First-principles data

Task: estimate the PBE result for Cl4 I1 K3 (space group No. 164).
Answer: density 2.18 g/cm³, energy above competing phases 12 meV/atom and cohesive energy 2.75 eV/atom

Task: estimate the r2SCAN result for half-Heusler lithium zinc phosphide.
Answer: density 3.69 g/cm³ and energy above competing phases -132 meV/atom

Task: estimate the r2SCAN+rVV10 result for wakefieldite (yttrium orthovanadate).
Answer: density 4.28 g/cm³, energy above competing phases -194 meV/atom and cohesive energy 6.78 eV/atom
When it is measured, the density is 4.25 g/cm³ (zircon, calculated from X-ray cell).

Q: What does r2SCAN give for Ba1 Mg4 Si3 (space group No. 123)?
A: The density is 2.90 g/cm³, the energy above competing phases is -11 meV/atom, the cohesive energy is 3.20 eV/atom and the states at Fermi level is 0.11 per eV per atom.

Task: estimate the r2SCAN+rVV10 result for Cl3 Ge2 I1 (space group No. 11).
Answer: density 3.70 g/cm³, energy above competing phases 37 meV/atom and cohesive energy 3.01 eV/atom

Task: estimate the r2SCAN result for RbLiPdAs2 (space group Cmcm).
Answer: density 4.90 g/cm³, energy above competing phases 42 meV/atom and cohesive energy 3.02 eV/atom

Task: estimate the r2SCAN+rVV10 result for cesium iodate (CsIO<sub>3</sub>) (space group No. 31).
Answer: density 5.19 g/cm³, energy above competing phases -88 meV/atom and cohesive energy 3.25 eV/atom
Experimentally, CsIO3 (phase not stated) has a density of 4.99 g/cm³ (X-ray density, X-ray diffraction).

Task: estimate the r2SCAN result for Ga1 K1 Ni3 S2 (space group No. 166).
Answer: density 4.18 g/cm³, energy above competing phases 120 meV/atom, cohesive energy 3.96 eV/atom and states at Fermi level 0.09 per eV per atom

Task: estimate the r2SCAN+rVV10 result for Sb2 Sn2 Te5 (space group No. 164).
Answer: density 6.39 g/cm³, energy above competing phases 1 meV/atom and cohesive energy 2.98 eV/atom

Task: estimate the r2SCAN+rVV10 result for C1 Ru3 Sc1 (space group No. 221).
Answer: density 9.03 g/cm³, energy above competing phases -1 meV/atom, cohesive energy 6.69 eV/atom and states at Fermi level 0.45 per eV per atom

Q: What does r2SCAN+rVV10 give for Ni1 Te4 Y1 (space group No. 129)?
A: The density is 6.43 g/cm³, the energy above competing phases is 108 meV/atom, the cohesive energy is 3.93 eV/atom and the states at Fermi level is 0.33 per eV per atom.

Task: estimate the r2SCAN+rVV10 result for Ag2CdGeS4 (space group Pna21).
Answer: density 4.84 g/cm³, energy above competing phases -12 meV/atom and cohesive energy 3.44 eV/atom
As measured, Ag2CdGeS4 (Pna21) has a density of 4.827 g/cm³ (orthorhombic, Pna2_1, X-ray density).

Q: What does r2SCAN give for Ag1 Au4 Sr1 (space group No. 216)?
A: The density is 13.21 g/cm³, the energy above competing phases is 21 meV/atom, the cohesive energy is 3.50 eV/atom and the states at Fermi level is 0.32 per eV per atom.

Task: estimate the PBEsol result for Al2 Ga1 Pd2 (space group No. 164).
Answer: density 7.06 g/cm³ and states at Fermi level 0.24 per eV per atom

Q: What does r2SCAN give for F6 Pt1 Sr1 (space group No. 148)?
A: The density is 6.43 g/cm³, the energy above competing phases is -144 meV/atom and the cohesive energy is 4.23 eV/atom.

Q: What does r2SCAN give for Be4 Ca1 Ge2 Rh1 (space group No. 123)?
A: The density is 4.64 g/cm³, the energy above competing phases is 300 meV/atom, the cohesive energy is 3.99 eV/atom and the states at Fermi level is 0.32 per eV per atom.

Q: What does r2SCAN+rVV10 give for Ge1 Pd1 S3 (space group No. 12)?
A: The density is 4.27 g/cm³, the energy above competing phases is -1 meV/atom and the cohesive energy is 3.98 eV/atom.
Measurements on Ge1 Pd1 S3 (monoclinic) find a density of 4.298 g/cm³ (X-ray density).

Q: What does r2SCAN give for Ag1 I1 P8 (space group No. 6)?
A: The density is 2.80 g/cm³ and the cohesive energy is 3.15 eV/atom.

Q: What does r2SCAN give for Fr1 O12 Te2 V3 (space group No. 173)?
A: The density is 5.19 g/cm³ and the energy above competing phases is 6 meV/atom.

Q: What does r2SCAN+rVV10 give for calcium chlorite (Ca(ClO<sub>2</sub>)<sub>2</sub>) (space group No. 12)?
A: The density is 2.58 g/cm³, the energy above competing phases is 321 meV/atom and the cohesive energy is 3.24 eV/atom.
As measured, Ca(ClO2)2 (phase not stated) has a density of 2.71 g/cm³ (298 K).

Q: What does r2SCAN+rVV10 give for K3OI (space group Pm-3m)?
A: The density is 2.99 g/cm³, the energy above competing phases is -4 meV/atom and the cohesive energy is 2.85 eV/atom.

Task: estimate the r2SCAN+rVV10 result for C1 Cl1 Hg2 N1 (space group No. 129).
Answer: density 5.62 g/cm³ and cohesive energy 2.92 eV/atom

Q: What does r2SCAN give for TiReRuGa (space group F-43m)?
A: The density is 11.75 g/cm³, the energy above competing phases is 222 meV/atom, the cohesive energy is 5.65 eV/atom and the states at Fermi level is 1.18 per eV per atom.

Task: estimate the PBEsol result for Li2Mg2Ga5Al (space group P4/mmm).
Answer: density 4.31 g/cm³ and states at Fermi level 0.32 per eV per atom